According to r2SCAN, triclinic Zn4Al3 (#2) has a compression modulus of 89 GPa.
According to r2SCAN, orthorhombic YAgInSn (#47) has a compression modulus of 70 GPa.
According to r2SCAN, La3Ag2In (P4/mmm) has a compression modulus of 53 GPa.
At the r2SCAN level, monoclinic Ba2MgIn2 (#12) shows a compression modulus of 26 GPa.
At the r2SCAN+U level, orthorhombic Fe4OF7 (#36) shows a compression modulus of 113 GPa.
According to r2SCAN, orthorhombic SrMg2Ga (#63) has a compression modulus of 34 GPa.
At the r2SCAN+rVV10 level, tetragonal Tl6SeI4 (#128) shows a compression modulus of 16 GPa.
At the r2SCAN+rVV10 level, SrVP (P4/nmm) shows a compression modulus of 40 GPa.